DFT results

amorphous InGaZnO4 of low density (5.53 g/cm³), O atom (neighbours Zn at 1.82 Å (which has 3 O), Zn at 1.90 Å (4 O), In at 2.14 Å (5 O)), defect-free, quenched sample 2, 1 eV broadening, energy scale calibrated to ZnO's measured peak / r²SCAN with a full core hole (remark: such values missed their lab check; a learned potential made the glass) / onset of the O K-edge absorption (where the cross-section reaches 0.25 Mb) 531.56 eV / centroid of the O K-edge absorption (over 528 to 548 eV) 538.69 eV / peak energy of the O K-edge absorption (1st of 3 peaks) 533.1 eV / peak energy of the O K-edge absorption (2nd of 3 peaks) 536.7 eV / peak energy of the O K-edge absorption (3rd of 3 peaks) 543.4 eV
silanol-terminated alpha-cristobalite SiO2 (101) surface, 4.9 OH nm⁻², all single silanols, etch step (*O)3Si(OH) + H2O(g) + H2O(g) → (*O)2Si(OH)2 + *OH + H2O(g) (H2O breaking the Si-O back bond, with a second H2O as the proton's relay), 1.63 nm² cell / r²SCAN+rVV10 / lower bound on the transition state's imaginary frequency 398 cm-1